DFT results

Calculations on Y on Al's site in PtAl2 in Fm-3m (rich limits set by the pure elements or spontaneous vacancies, ignoring other compounds) with RPBE on r2SCAN geometries (remark: not checked against measurements; may not be converged with the cell's size) yield a dissolution energy of Y from bulk Y (Pt-rich) of -0.83 eV and a dissolution energy of Y from bulk Y (Al-rich) of 0.49 eV.